Calculated properties

Sr6GaN5 (No. 193), (10-11) facet, GaN-terminated, with Sr beneath, from the bulk band edges by HSE06 -> E_vac − E_CBM 1.93 eV
barium fluorotitanate (BaTiF6) (No. 166), F self-interstitial (F_i), in the growth that favours it most by r2SCAN with HSE06 band edges -> defect formation energy of the +1 charge state for E_F at the valence band edge 0.68 eV, defect formation energy of the 0 charge state for E_F at the valence band edge 2.17 eV, defect formation energy of the -1 charge state for E_F at the valence band edge 4.82 eV
WO3 (P4/nmm), (101) surface, ending in half a plane of O over O, from the bulk band edges by r2SCAN -> E_vac − E_CBM 7.81 eV; vs measured: WO3 (P21/c): electron affinity = 6.4 eV
Hf3Si2 (P4/mbm), (201) surface, ending in Si over Hf by r2SCAN -> out-of-plane displacement of outer silicon atoms (positive away from the slab centre) 0.05 angstrom
Sr2Sc2(B2O5)(BO3)2 (No. 2), small hole polaron by r2SCAN -> E_trap 0.91 eV, level energy relative to the VBM (E − E_VBM) 2.22 eV, structural distortion energy ΔE_dist 1.31 eV, hopping barrier 0.37 eV
HfZrO4 (Pc), Al on Zr's site next to La on Zr's site, an ordered alloy by HSE06 (remark: the host may rearrange around Al_Zr–La_Zr(0); shallow levels aren't counted) -> most positive stable charge state 0 e
MgZr3N4 (No. 139), (101) facet, ZrN-terminated, with ZrN and MgN beneath by r2SCAN -> electron work function 2.23 eV
Sc4C3 (No. 220), (100) facet, terminated by a half-occupied layer of C, with 2 Sc beneath by r2SCAN -> electron work function 2.52 eV
SrZr4(AsO4)6 (No. 148), O-site N (NO), site 18f at 0.01 0.18 0.09 by r2SCAN with HSE06 band edges -> FWHM at room temperature of the luminescence from electron capture by a centre of charge 0 0.78 eV
trigonal tellurium (No. 152), Te vacancy (Va_Te) diffusion, path: the easiest by r2SCAN+rVV10 on a learned potential's paths -> diffusion barrier 0.23 eV
chalcopyrite AgAlS2 (I-42d), (110) surface, ending in S over AgAl, from the bulk band edges by r2SCAN -> ionization potential (IP) 6.38 eV
BiRhGeO6 (No. 163), (10-12) facet, terminated by 2 O, with 2 O and RhGe beneath by r2SCAN -> out-of-plane displacement of outer oxygen atoms (positive away from the slab centre) -0.10 angstrom
delafossite silver aluminium oxide (No. 166), Al-site Be (BeAl) by r2SCAN with HSE06 band edges -> number of unpaired electrons per defect of charge 0 1, number of unpaired electrons per defect of charge -1 0.00
alpha-dicalcium silicate hydrate (Ca2SiO3(OH)2), (010) facet, CaO2-terminated, with CaO beneath by r2SCAN -> out-of-plane displacement of outer calcium atoms (positive away from the slab centre) -0.11 angstrom
barium tetrafluoroborate (Ba(BF4)2) (No. 12), (001) facet, terminated by 2 F, with B beneath by r2SCAN -> calculated electronic band gap of the surface 8.73 eV
TiSi0.75B0.25 (Pnma), random alloy by r2SCAN -> ΔE_mix 72.5 meV per atom, interaction parameter Ω 0.774 eV per shared site, density 4.33 g cm⁻³, relative excess volume V^E/V_Vegard 0.8 %
h-boron nitride (No. 194), H–N complex (H_i–N_B) by r2SCAN (remark: the host may rearrange around N_B–H_i(-1)) -> pair binding energy (energy released on pairing) for N_B⁰ + H_i⁻ ⇌ (N_B-H_i)⁻ 1.11 eV
SrTeSe2 (No. 6), vacant Se site (VSe), site 2c at -0.01 0.25 0.65 by r2SCAN+rVV10 with HSE06 band edges (remark: further charges may be stable) -> (2+/0) thermodynamic transition level above the valence band edge 0.04 eV, (2+/0) thermodynamic transition level below the conduction band edge 0.90 eV, (0/2-) thermodynamic transition level above the valence band edge 0.64 eV, (0/2-) thermodynamic transition level below the conduction band edge 0.30 eV
Rb3Tm2Cu4Br13 (Pn-3), (100) surface, ending in Rb3Br4 (out of Rb3Br5) over 2 Cu, from the bulk band edges by HSE06 (remark: 4f levels left out) -> E_vac − E_CBM 1.92 eV
ZnSc2S4 thiospinel, Zn-site Al (AlZn), in the growth that favours it most by r2SCAN with HSE06 band edges (remark: Its formation energy is below zero at every Fermi level, so either the crystal takes up this defect in bulk, or a competing phase that would limit it isn't listed) -> defect formation energy of the +1 charge state for E_F at the valence band edge -1.83 eV, defect formation energy of the 0 charge state for E_F at the valence band edge -0.28 eV
SnSb2Te4 (No. 166), vacant Sb site (VSb), in the growth that favours it most by r2SCAN+rVV10 with HSE06 band edges -> formation energy with the Fermi level at midgap -0.42 eV
BeTe (P-3m1) by r2SCAN+rVV10 -> exfoliation energy 15.9 meV/Å², energy of exfoliation 54 meV per atom, monolayer ionization energy 4.99 eV
AgGaSeS (Cc), (11-1) surface, ending in Se over Ga, from the bulk band edges by HSE06 -> ionization potential (IP) 6.20 eV
MgZn2(AsO4)2 (No. 14), As-site Si (SiAs) by r2SCAN with HSE06 band edges -> FWHM at room temperature of the luminescence from electron capture by a centre of charge 0 0.68 eV